Q: What does HSE06 give for a neutral selenium vacancy (site 3 of 3) in a sheet of Hf3TiS5Se3 (36-atom cell) (remark: doubtful: a hybrid seldom loses a moment, so this one has probably kept a false state from its start)?
A: The calculated largest gap near EF is 1.161 eV, the net spin magnetization integrated over the cell is 0.000 μB and the largest atomic spin magnetic moment is 0.001 μB.

Task: estimate the TASK result for germanium replacing gallium (site 1 of 2) in Mn5ZnGa4 (#123) (25% Ge).
Answer: D(E) averaged from about 0.4 eV below to about 0.4 eV above EF 0.486 states/eV per atom, spin polarization near the Fermi level -36.68 %, net spin magnetization integrated over the cell 16.79 μB and largest atomic spin magnetic moment 3.612 μB

Task: estimate the r²SCAN result for cobalt replacing nickel in Zr5NiSb3 (#193) (25% Co).
Answer: lattice parameter a 8.614 Å, c-axis length 5.788 Å, average of the 8 shortest interatomic distances from the doping site 2.658 Å and relative change in mean atomic volume 0.060 %

Q: What does HSE06 give for a (11-20)-oriented surface of BaRh2Zn (#160) (8.7 Å film)?
A: The calculated energy gap is 0.00 eV.

Q: What does r²SCAN+rVV10 give for neutral copper on the bismuth site (8-fold site) in CuTi2Bi3 (#115) (24-atom cell)?
A: The D(E) averaged from about 0.4 eV below to about 0.4 eV above EF is 0.775 states/eV per atom.

Task: estimate the GGA-PBEsol result for a (11-20)-cut slab of LaZrPd2Sb2 (about 9 Å thick (on the ordered crystal's own axes)).
Answer: lattice parameter a 7.288 Å, lattice constant b 7.894 Å, average nearest-neighbour interatomic distance 2.748 Å and distance between the outermost atomic planes 7.290 Å

Task: estimate the PET-MAD-S 1.6 (machine-learned potential) result for CaIrGa3 (#107).
Answer: lowest zone-centre optic mode frequency (negative when imaginary) 83.66 1/cm

Task: estimate the PBEsol+DMFT result for Cr3Fe2Ir4 (Immm) (remark: not the ground state).
Answer: largest long-lived d-shell local moment in the paramagnetic state 1.775 μB, largest instantaneous d-shell moment m_inst 2.390 μB and m*/m_band 2.803

Q: What does HSE06 give for a (001)-oriented surface of CaIn3Bi2 (#15) (13.4 Å film)?
A: The work function is 4.02 eV.

Task: estimate the HSE06 result for Li2AgAsSe3S (#8).
Answer: formation energy from the elements -0.62 eV per atom

Q: What does AM05 give for neutral helium in an interstitial position in CaMg11Pd (#2) (26-atom cell, from the pure elements) (remark: doubtful: it includes the strain energy of another functional's geometry)?
A: The ΔEf is 1.41 eV.

Q: What does GGA-PBEsol give for a neutral nitrogen vacancy (next to 6 Hf) in Hf3Ti2C2N3 (#166) (40-atom cell, from the pure elements)?
A: The ΔEf is 3.33 eV.

Task: estimate the PBEsol+DMFT result for MnI4 (P-1).
Answer: largest long-lived d-shell local moment in the paramagnetic state 3.728 μB and largest instantaneous d-shell moment m_inst 3.903 μB

Q: What does rVV10 give for vanadium replacing selenium (site 2 of 2) in 3R-gallium selenide (1 in 14) (remark: doubtful: the run may have ended in a false, metastable or unconverged electronic or spin state)?
A: The energy of substitution is 3.89 eV.

Task: estimate the LDA result for NbMo3C2N2 (#187).
Answer: D(E) averaged from about 0.4 eV below to about 0.4 eV above EF 0.273 states/eV per atom

Q: What does DD-r²SCANH give for neutral lithium on the sodium site in NaLi2InF6 (#146) (40-atom cell)?
A: The calculated largest gap near EF is 11.48 eV and the calculated E_gap (HOMO-LUMO) is 11.48 eV.

Q: What does GGA-PBEsol give for the (11-20) surface of RuIr2Si2 (P-3m1) (11.9 Å film)?
A: The surface energy per unit area is 2.43 J/m^2.

Q: What does HSE06+D3 give for InSbSe (#6)?
A: The electron effective mass is 0.34 m₀.

Task: estimate the HSE06 result for neutral aluminum on the gallium site (site 1 of 5) in InGa5Al2P8 (#6) (32-atom cell, from the pure elements) (remark: doubtful: it includes the strain energy of another functional's geometry).
Answer: ΔEf -0.46 eV

Q: What does rVV10 give for HfZrVSe6 (R3)?
A: The volume is 24.2 Å³ per atom.

Task: estimate the PBEsol+DMFT result for Mn3Al5 (#123).
Answer: largest long-lived d-shell local moment in the paramagnetic state 1.396 μB, largest instantaneous d-shell moment m_inst 2.272 μB and m*/m_band 2.522

Q: What does LDA give for a (110)-oriented surface of MgSc2Mn (#123) (8.9 Å film)?
A: The work function is 3.66 eV.

Q: What does HSE06 give for RhPt3 (#221)?
A: The D(E) averaged from about 0.4 eV below to about 0.4 eV above EF is 1.200 states/eV per atom.

Task: estimate the r²SCAN result for a (100)-oriented surface of BaAg3Sn (#107) (9.9 Å film).
Answer: work function 3.48 eV